Calculated properties

In2Ti3Se6 (P-1) by DFT (r2SCAN) -> nearest neighbours (Ti–Se) 2.54 Å, nearest neighbours (In–Se) 3.10 Å
Ba3In2O4S2 (I4/mmm) by DFT (r2SCAN) -> nearest neighbours (In–O) 2.19 Å, nearest neighbours (In–S) 2.48 Å, nearest neighbours (Ba–O) 2.80 Å
NaGe (C2/c) by DFT (r2SCAN) -> nearest neighbours (Ge–Ge) 2.52 Å, nearest neighbours (Na–Ge) 2.87 Å
La2PtAl6 (No. 164) by DFT (r2SCAN) -> nearest neighbours (Pt–Al) 2.55 Å, nearest neighbours (La–Al) 3.16 Å
TaW2Se2S4 (No. 156) by r2SCAN+rVV10 -> nearest neighbours (W–S) 2.43 Å, nearest neighbours (Ta–Se) 2.56 Å
Li8RhO6 (No. 148) by DFT (r2SCAN) -> nearest neighbours (Li–O) 1.87 Å, nearest neighbours (Rh–O) 2.04 Å
LaYScMg (F-43m) by DFT (r2SCAN) -> nearest neighbours (La–Mg) 3.38 Å, nearest neighbours (La–Sc) 3.38 Å, nearest neighbours (Y–Sc) 3.38 Å
cubic double perovskite Ba2CaReO6 by DFT (r2SCAN) -> nearest neighbours (Re–O) 1.92 Å, nearest neighbours (Ca–O) 2.27 Å, nearest neighbours (Ba–O) 2.97 Å
SrInAl (No. 46) by DFT (r2SCAN) -> nearest neighbours (Al–Al) 2.81 Å, nearest neighbours (In–Al) 2.85 Å, nearest neighbours (Sr–In) 3.33 Å
M-ytterbium tantalate by DFT (r2SCAN) -> nearest neighbours (Ta–O) 1.86 Å, nearest neighbours (Yb–O) 2.27 Å
YAlS3 (No. 62) by DFT (r2SCAN) -> nearest neighbours (Al–S) 2.40 Å, nearest neighbours (Y–S) 2.71 Å
Sr2GaRhO5 (No. 36) by DFT (r2SCAN) -> nearest neighbours (Ga–O) 1.82 Å, nearest neighbours (Rh–O) 2.05 Å, nearest neighbours (Sr–O) 2.39 Å